First-principles data

| Compound | Space group | Method | Result |
|---|---|---|---|
| Fe2KCsI8 | C2/m | r2SCAN+U+rVV10 | m_e* along b 1.4 m0; effective electron mass at 14° to the a direction 15 m0; effective mass of electrons at an angle of 14° to the normal of the ab plane 46 m0 |
| rubidium tetrachloromanganate(II) | I4/mmm | r2SCAN+U+rVV10 | ab-plane effective electron mass 3.8 m0; electron mass parallel to the c-axis 43 m0 |
| K8OBr3Cl3 | R-3m | r2SCAN+rVV10 | ab-plane effective electron mass 0.56 m0; electron mass parallel to the c-axis 0.59 m0 |
| CdTcO4I | C2/m | r2SCAN | m_e* along b 3.7 m0; effective electron mass at 6° to the a direction 5.0 m0; effective mass of electrons at an angle of 6° to the normal of the ab plane 9.8 m0 |
| PtCdBa3O6 | R-3c | r2SCAN | ab-plane effective electron mass 3.6 m0; electron mass parallel to the c-axis 2.5 m0 |
| TaCuBaSe4 | P2_1/m | r2SCAN+rVV10 | effective electron mass at 12° to the a direction 0.65 m0; m_e* along b 1.9 m0; effective mass of electrons at an angle of 12° to the normal of the ab plane 4.0 m0 |
| ammonium aluminum carbonate hydroxide | Pnma | r2SCAN+rVV10 | electron mass parallel to the c-axis 0.55 m0; electron effective mass along a 0.56 m0; m_e* along b 0.83 m0 |
| Al2AgOCl5 | Pbca | r2SCAN | m_e* along b 0.50 m0; electron effective mass along a 0.51 m0; electron mass parallel to the c-axis 0.52 m0 |